a single Sn adatom on the bare Ti termination of TiN(111) (unreacted with the surface) was studied in r²SCAN+rVV10 (remark: this method missed its lab check; the slab's magnetism may be an artefact), where its E_bind vs. free atom (> 0 if bound) equals 4.53 eV.
a single rhodium adatom on the hydrogen-terminated (110) surface of silicon (one hydrogen atom per top-layer atom) (including any reaction with the surface) was studied in rev-vdW-DF2 (remark: the same calculation in r2SCAN+rVV10 missed its lab check; it reacts with the surface, and a lower structure may well be missing), where its E_bind vs. free atom (> 0 if bound) equals 4.42 eV.